Calculated properties

| Compound | Case | Theory | Remark | Isotropic component of the boron-11 hyperfine interaction [MHz] | A_dip(¹¹B) (A∥ = A_iso + 2A_dip) [MHz] |
|---|---|---|---|---|---|
| hexagonal BN | B antisite on the N site (B_N), at the measured lattice, charge +1, spin 1/2, about C1 symmetry, nucleus: B with 3 N at 1.44 to 1.47 Å, 4.14 Å from the atom with the most spin | r2SCAN on HSE06 geometries | the state is in doubt; in a test radical the isotropic part was over 25% off the all-electron value | 8.52 | 1.60 |